Calculated properties

Compound  Symmetry  Functional  Result
monoclinic C6H5FN2S2  P2_1/c, #14  HSE06+D3  V/N 12 Å³ per atom
orthorhombic Cs3H2F  Immm, #71  evGW0@r2SCAN  strong-absorption onset (α = 10 μm⁻¹) 5.759 eV; reflectance at 589 nm 4.914 %; 589 nm refractive index 1.570; Im(ñ) at 589 nm 0.000; 193 nm refractive index 1.889; Im(ñ) at 193 nm 0.292